CuAu-I ordered In0.5Ga0.5As [No. 115], arsenic antisite on the gallium site (As_{Ga}), atomically ordered alloy, global-minimum geometry for each charge state q by r2SCAN (remark: not checked against measurements) → relaxation volume in charge state 0 12.3 Å³, formation energy sensitivity to equibiaxial tensile strain in the (001) plane for the defect with charge 0, ∂E_form/∂ε -70 meV/%, slope of the formation energy with tensile strain under uniaxial stress along [100] of the tetragonal cell, charge 0 -35 meV/%
a-HfO2 with an OH site density of 6.7 sites/nm², reaction MoF6 → MoF5* + F* (with one of the surface's O pulled off it and onto the Mo in the product's settled form), 1.19 nm² supercell by HSE06-D3(BJ)//r²SCAN+rVV10 (remark: r2SCAN+rVV10 missed its lab check on barriers; a higher saddle may lie on the way; one patch of a glass that a learned potential made; other bonds change too) → saddle-point energy relative to the isolated reactants -2.10 eV